Simulation summary

According to one-shot HSE06 on r2SCAN+rVV10 orbitals and geometries, an unsupported (100) nanosheet comprising 6 cationic layers of t-ZrO2 (P42/nmc) (3.6 x 3.6 x 5.2 Å reference cell for hkl, uncovered surfaces) (remark: not checked against measurements; the film left that phase as it relaxed, and what it became depends on the search; the k-mesh can miss a band edge) has an ionization energy averaged over both surfaces of 6.80 eV, a χ (mean of both faces) of 1.60 eV and a calculated band gap E_g (counting any surface states) of 5.20 eV.
According to HSE06 on r2SCAN+rVV10 geometries, a freestanding HfO2 membrane with (011) faces and 8 cation layers, derived from the monoclinic P21/c polymorph (uncovered surfaces) (remark: not checked against measurements; the k-mesh can miss a band edge) has an ionization energy averaged over both surfaces of 7.03 eV, a χ (mean of both faces) of 1.66 eV and a calculated band gap E_g (counting any surface states) of 5.37 eV.
At the HSE06 on r2SCAN+rVV10 geometries level, an isolated slab with 6 metal-atom layers built from bulk ferroelectric Pca21 Hf0.5Zr0.5O2 in the (010) orientation (polar axis along c, alternating Hf and Zr planes, 1 HF adsorbed per 27 Å² surface cell on each side) (remark: not checked against measurements; sensitive to the arrangement of H; the k-mesh can miss a band edge) shows an ionization energy averaged over both surfaces of 9.04 eV, a χ (mean of both faces) of 3.42 eV and a calculated band gap E_g (counting any surface states) of 5.61 eV.
At the one-shot HSE06 on r2SCAN+rVV10 orbitals and geometries level, a free-standing (111) film of 3 cation layers cut from brookite (Pbca) TiO2 (indexed on a 9.2 × 5.4 × 5.1 Å cell, bare) (remark: not checked against measurements; the k-mesh can miss a band edge) shows an ionization energy averaged over both surfaces of 8.30 eV.